{"formula": "Y6Ge2SbTe3", "sg": "C2/m", "xc": "r2SCAN+rVV10", "states at Fermi level with spin-orbit coupling [per eV per atom]": 0.20}